Calculations on one Cd adatom on free-standing monolayer 1T-PtSe2 with one Pt vacancy with rev-vdW-DF2 on r2SCAN+rVV10 geometries (remark: not checked against measurements; may not be converged; a trap on the path costs more to leave; from below, a trap on the path costs more to leave; leaving the opening costs more) yield a through-layer migration barrier for an atom landing on the upper face, relative to its landing site of 0.23 eV and an energy barrier for penetration through the sheet from below, measured from the landing site of 0.80 eV.
With r2SCAN+rVV10, we obtain for lone rhenium atom on a free-standing one-layer 1T-PtSe2 membrane with two Se vacancies, one in each face and as near each other as possible (remark: not checked against measurements; may not be converged; a trap on the path costs more to leave) a ΔE‡ for passage through the sheet, relative to the landing site of 0.94 eV.
Calculations on one S atom on suspended monolayer graphene with a mono-F-terminated V6 vacancy (6 terminated rim atoms) with RPBE-D3(0) on r2SCAN+rVV10 geometries (remark: r2SCAN+rVV10 missed the one such barrier measured; the atom probably desorbs more easily than it passes; partly strain, at r2SCAN+rVV10's lattice constant) yield an activation barrier for migration from the landing site through the 2D layer of 1.76 eV.
Calculations on one Cd atom on substrate-free graphene with a V6 hole (one C6 ring removed) and one F attached to each of its 6 rim atoms with RPBE on r2SCAN+rVV10 geometries (remark: not checked against measurements) yield a ΔE‡ for passage through the sheet, relative to the landing site of 3.60 eV.
With RPBE on r2SCAN+rVV10 geometries, we obtain for lone niobium atom on a free-standing one-layer 1T-ZrS2 membrane with two S vacancies, one in each face and as near each other as possible (remark: not checked against measurements; the empty opening is metastable) a ΔE‡ for passage through the sheet, relative to the landing site of 1.79 eV.
With r2SCAN+rVV10, we obtain for lone calcium atom on a free-standing one-layer 1T-SnS2 membrane with two S vacancies, one in each face and as near each other as possible (remark: not checked against measurements; may not be converged) a ΔE‡ for passage through the sheet, relative to the landing site of 2.46 eV.
Calculations on Ta single atom on free-standing 1L 1H-MoS2 with an opposite-face S divacancy at minimum separation, at 4% biaxial tensile strain with rev-vdW-DF2 on r2SCAN+rVV10 geometries (remark: not checked against measurements; leaving the opening costs more) yield a ΔE‡ for passage through the sheet, relative to the landing site of 1.82 eV.
Calculations on lone titanium atom on a free-standing one-layer 1T-ZrS2 membrane with two S vacancies, one in each face and as near each other as possible with RPBE on r2SCAN+rVV10 geometries (remark: not checked against measurements; the empty opening is metastable; assumes that the spin changes freely) yield a ΔE‡ for passage through the sheet, relative to the landing site of 1.30 eV.